{"formula": "omega-phase titanium", "case": "neutral O interstitial (O_i), 36 atoms per supercell, pure elements as reference", "xc": "r2SCAN", "remark": "doubtful: it includes the strain energy of another functional's geometry", "defect formation enthalpy ΔHf [eV]": -5.92}
{"formula": "Cd6SSe2Te3", "sg": "No. 156", "case": "neutral Cd vacancy (VCd) (site 2 of 6), 36 atoms per supercell, pure elements as reference", "xc": "PBEsol", "defect formation enthalpy ΔHf [eV]": 2.73}